First-principles data

A neutral C-on-Al antisite in Hf2TaAlC3 in R3m (28-atom cell) was studied in r2SCAN, where its D(E) averaged from about 0.4 eV below to about 0.4 eV above E_F equals 0.284 states/eV per atom.

The (010) surface of SrAu2AgGe in Imm2 (9.0 Å film) was studied in v2-sregTM, where its E_vac − E_F equals 3.62 eV.

InAlPAs in #24 was studied in B3LYP, where its calculated largest energy gap near the Fermi level equals 2.363 eV and its calculated HOMO-LUMO energy gap ΔE_HL equals 2.363 eV.

Sr4Zn2As2BiSb in #8 was studied in WC, where its volume equals 29.7 Å3/atom.

The (110) surface of YLuS3 in Cmcm (14.3 Å film) was studied in HSE06, where its E_vac − E_VBM equals 5.89 eV.

The (101) facet of Mg5Zr4 in #139 (thickness t = 7.6 Å) was studied in PBEsol, where its surface formation energy equals 1.43 J/m².

The (0001) surface of In2Se in P63/mmc (11.3 Å film) was studied in r2SCAN, where its E_vac − E_F equals 3.59 eV.

The (11-20) facet of Pd2Te3 in #166 (thickness t = 6.0 Å) was studied in r2SCAN, where its surface formation energy equals 0.55 J/m².

Within HLE17, the (110) facet of ZrTaIr2 in #123 (thickness t = 8.4 Å) is found to have a D(E) averaged from about 0.2 eV below to about 0.2 eV above E_F of 1.031 states/eV per atom.

Within PET-MAD-S 1.6 (machine-learned potential), Cu2GeSe2Te in #44 is found to have a ΔH_f of -0.24 eV per atom.

HfIrCoIn in #44 was studied in BLYP, where its magnetization M equals 0.25 Bohr magnetons per atom.

Within PBEsol, Mg8SiGe3 in Pm-3m is found to have a volume of 21.3 Å3/atom.

A neutral S vacancy (site 5 of 5) in a sheet of Pt3TeS5 (27-atom host supercell, chemical potentials taken from the elemental phases) was studied in HSE06, where its formation energy equals 2.35 eV.

ordered AlP0.5As0.5 in #25 was studied in LDA, where its calculated largest energy gap near the Fermi level equals 1.396 eV and its calculated HOMO-LUMO energy gap ΔE_HL equals 1.396 eV.

The (010) surface of Fe9Ge in C2/m (6.0 Å film) was studied in PBEsol, where its D(E) averaged from about 0.2 eV below to about 0.2 eV above E_F equals 0.951 states/eV per atom, its spin polarisation near the Fermi level equals -30.37 % and its largest local spin magnetic moment μ_spin equals 2.554 μB.

The (100) facet of Ni5Al3 in #55 (thickness t = 12.4 Å) was studied in BLYP (remark: doubtful: it includes the strain energy of another functional's geometry), where its surface formation energy equals 1.64 J/m².